Computed values

C6H8FeN4O3 (space group P-1) by r²SCAN+rVV10 → field gradient Vzz (Fe) 3.27 ×10²¹ V/m², field gradient's asymmetry (Fe) 1
Zn6MgCa12 (space group Im-3) by r2SCAN → bulk modulus 25 GPa
PbBaTeSe (space group P4/mmm) by r²SCAN+rVV10 → calculated band gap 1.22 eV
NbKRb2OF5 (space group I4mm) by r2SCAN → field gradient Vzz (Rb) 1.31 ×10²¹ V/m², field gradient's asymmetry (Rb) 0.47, quadrupole coupling size (Rb) 4.24 MHz, highest NQR line (Rb) 2.20 MHz, field gradient Vzz (K) -0.46 ×10²¹ V/m², field gradient's asymmetry (K) 0.00
TaCa2TlO6 (space group R3) by r2SCAN → energy above hull 32 meV/atom, cohesive energy 5.80 eV/atom, density 6.94 g/cm³, formation energy with spin-orbit coupling -2.660 eV/atom
GaYGe (space group P3m1) by r2SCAN → bulk modulus 76 GPa
BeCd4Se5 (space group I-4) by HSE06 → calculated least direct gap 1.97 eV, calculated band gap with spin-orbit coupling 1.83 eV, calculated least direct gap with spin-orbit coupling 1.83 eV
Rb3PaPo4 (space group Cmmm) by r²SCAN+rVV10 → mean Bader basin volume (Rb) 31.2 Å³, mean Bader basin volume (Pa) 24.4 Å³, mean Bader basin volume (Po) 58.9 Å³
NbCrCo (space group Imma) by r2SCAN → interband ε2 (3 eV) 23, interband ε2 (5 eV) 11
Ti4C3 (space group R-3m) by r2SCAN → colour CIELAB (L*) 74, colour CIELAB (a*) 3, colour CIELAB (b*) -1, colour CIELAB (C*) 3
USc2Tl2Se6 (space group C2/m) by r²SCAN+rVV10 → hole mass (along b) 1.4 m_e, hole mass (along a) 1.7 m_e, hole mass (normal to the ab plane) 25 m_e
Zn6Mo (space group Fm-3m) by r2SCAN → states at the Fermi level per eV per atom of its element (Mo 4d) 1.83, states at the Fermi level per eV per atom of its element (Zn 3d) 0.015